First-principles data

rev-vdW-DF2//r2SCAN+rVV10 run on model SiOCH: methylated a-SiO2, 2.8 Si-CH3 nm⁻², 1.4 OH nm⁻², 1-hexyne adsorbed, cell footprint 1.45 nm² (remark: not checked against measurements; one patch of a glass that a learned potential made; the slab may have a lower form) finished: E_ads of the molecule (negative = bound) = -0.73 eV
HSE06-D3(BJ)//r2SCAN+rVV10 run on amorphous Si3N4 with 4.3 NH2 and 4.3 NH per nm², MoO2Cl2 adsorbed on a full inhibitor layer of butylamine (bound by BuNH2 → C4H11N*; 1.7 per nm²), 1.16 nm² cell (remark: not checked against measurements; one patch of a glass that a learned potential made; the slab has a lower form) finished: E_ads of the molecule (negative = bound) = -1.96 eV
rev-vdW-DF2//r2SCAN+rVV10 run on bare Ru(0001), bis(cyclopentadienyl)ruthenium adsorbed on a full inhibitor layer of butanethiol (bound by BuSH → C4H9S* + ½ H2; 5.7 per nm²), less one molecule per cell,, 1.57 nm² cell (remark: not checked against measurements) finished: E_ads of the molecule (negative = bound) = -0.43 eV
rev-vdW-DF2//r2SCAN+rVV10 run on clean (110) surface of tungsten, HfCl4 adsorbed on a full inhibitor layer of trichloro(propyl)silane (bound by Si(nPr)Cl3 → SiC3H7* + 3 Cl*; 1.3 per nm²), less one molecule per cell,, cell footprint 1.48 nm² (remark: not checked against measurements) finished: E_ads of the molecule (negative = bound) = -2.73 eV